Mg3BaLi (space group C2); r2SCAN; magnetic moment per atom: 0.00 μB/atom
TiGeSe3 (space group Pnma); HSE06; theoretical bandgap energy: 0.60 eV
TcOCl2·2H2O (space group I222); r2SCAN+rVV10; enthalpy of formation: -1.11 eV per atom
RbLa2I5 (space group I4/mcm); r2SCAN+rVV10; enthalpy of formation: -1.64 eV per atom
OsBa2H6 (space group Fm-3m); G0W0 from r2SCAN; theoretical direct–fundamental quasiparticle gap difference (G₀W₀, electron–hole interaction neglected): 0.27 eV
Ti2Cu2Rb3Cl13 (space group Pmm2); r2SCAN+rVV10; enthalpy of formation: -1.82 eV per atom
VMn4O5 (space group C2/m); r2SCAN+U; enthalpy of formation: -2.00 eV per atom
K2Cu3ScO6 (space group R-3m); r2SCAN; magnetic moment per atom: 0.00 μB/atom
Hf2BiCsO6 (space group Pmc21); r2SCAN; mass per unit volume: 8.87 g/cm³; energy above the convex hull of competing phases: 41 meV per atom; E_coh per atom: 6.10 eV per atom
W3LiSe3 (space group Pmna); r2SCAN; magnetic moment per atom: 0.00 μB/atom
NaAuSeS (space group Cm); HSE06; theoretical minimum vertical gap between the valence and conduction bands: 1.67 eV; mass per unit volume: 5.52 g/cm³; energy above the convex hull of competing phases: 28 meV per atom
Os2MgSi2 (space group I4/mmm); PBE; mass per unit volume: 9.48 g/cm³; energy above the convex hull of competing phases: 35 meV per atom; E_coh per atom: 5.77 eV per atom; DOS at the Fermi level: 0.29 per eV per atom